An In atom (with a share of the trapped electrons; neighbours O at 2.06, 2.21, 2.23, 2.31 and 2.33 Å; nearest metal In at 2.74 Å; 2.71 Å from the defect) at interstitial H (charge -1; as a hydroxyl; nearest metals Zn at 2.6 Å, In at 2.7 Å, In at 2.7 Å, Ga at 3.0 Å and Ga at 3.3 Å) in low-density a-InGaZnO4 (ρ = 5.24 g/cm³) was studied in r2SCAN ΔSCF (remark: not checked against measurements; a learned potential made the glass; metals trap two of the electrons, and in HSE06 such forms are almost never as stable as charge +1; includes a lasting rearrangement of the glass; without the cell's charged background, about 0.2 eV higher per unit of positive charge), where its In 3d BE shift vs. mean In BE of the defect-free film equals -0.42 eV.